Simulation summary

Crystal  Symmetry  Functional  G-modulus [GPa]  Young's modulus (Y) [GPa]
Sc5Si2Sb2  Cmce  r2SCAN+rVV10  48  121
ZrCl  R-3m  r2SCAN+rVV10  18  48